compound	system	functional	remark	result
the aqueous cleavage of the Si-Si bond of Si(OH)3-SiH3 (a cluster model of silicon) by HF with acetic acid	3 further explicit waters, etchant at 1 mol/L, its parts already together, associative path	r²SCAN-D4/SMD//B3LYP-D4	this method missed its lab check; the change with temperature is unreliable	log10(k_Eyring/s⁻¹) per bond at 80 °C with 1 mol/L pre-associated etchant 1.4
COF2 adsorbed on hydroxylated α-Al2O3(0001), with 15.3 bridging OH per nm²	coverage 0.73 per nm², intact	r²SCAN+rVV10	-	deformation energy of the surface 0.05 eV; ΔE_def of the adsorbate 0.08 eV; interaction energy between the deformed adsorbate and the deformed surface -0.71 eV; nonlocal dispersion contribution to the adsorption energy -0.20 eV; change in zero-point vibrational energy on adsorption 0.03 eV; highest harmonic vibrational frequency of the adsorbate 1892 cm⁻¹
low-density non-crystalline InGaZnO4 (mass density 5.24 g/cm³)	O atom (bonded to 2 In and 1 Ga; 1.64 Å from the defect) at interstitial H (charge -1; as a hydroxyl; nearest metals Ga at 2.5 Å, In at 2.6 Å, In at 2.9 Å, Ga at 2.9 Å and In at 3.0 Å)	HSE06 on r²SCAN geometries	such values missed their lab check; a learned potential made the glass; metals trap two of the electrons, and in HSE06 such forms are almost never as stable as charge +1; includes a lasting rearrangement of the glass; the sign means little, as η is near 1	¹⁷O quadrupole coupling constant (C_Q) 2.92 MHz
free-standing single layer of 1T-SnSe2 with one Sn atom missing	-	dielectric-dependent range-separated hybrid r²SCAN	a charge is only barely stable; such values missed their lab check	transition level ε(-2/-1) measured from the VBM 2.29 eV; transition level ε(-2/-1) measured down from the CBM 0.08 eV; CTL (-1/-2) w.r.t. vacuum -4.76 eV